First-principles data

| Compound | Space group | Case | Theory | Result |
|---|---|---|---|---|
| Nb$_{2}$Ni$_{2}$GeSi | P4mm, #99 | - | PBEsol+DMFT | maximum long-time d-shell magnetic moment in the paramagnetic phase 0.115 μ_B; max. instantaneous d moment 1.729 μ_B; quasiparticle mass renormalization 1.256 |
| L12 Fe3Ga | Pm-3m | +4.5% shear strain between [001] and [110] | PBEsol+DMFT | maximum long-time d-shell magnetic moment in the paramagnetic phase 1.775 μ_B; max. instantaneous d moment 2.321 μ_B |